First-principles data

1. VWPd4 (space group P4/mmm): GGA-PBEsol (remark: without LO-TO splitting) ω_max(Γ) 281 1/cm